First-principles data

When magnesium orthosilicate [Fd-3m] (under an applied pressure of 7.5 GPa) is calculated with vdW-DF-C09 (remark: doubtful), the hole conductivity effective mass (directional harmonic mean) is 2.916 m0. When rock-salt zirconium carbide (biaxial ε_∥ = +2.25%, (001) plane) is calculated with rev-vdW-DF2, the DOS near E_F (about ±0.2 eV) is 0.152 states/eV per atom, the Fermi-surface average of v_F is 5.498 10⁵ m/s, the elastic strain energy is 20.57 meV/atom and the avg. in-plane stress (+ = tension) is 10.81 GPa. We ran DFT-PBEsol on the Ta-W-Ti compound TaWTi2 [F-43m] (lattice fixed to that of TaWMo2) and found that its lowest zone-center optical phonon frequency (negative if imaginary) is 125.2 cm⁻¹. We ran r²SCAN+rVV10 on Y2SbP [P4/mmm] (remark: doubtful: it includes the strain energy of another functional's geometry) and found that its excess enthalpy over a mechanical mixture of Fm-3m YSb and Fm-3m YP is 117.1 meV/atom.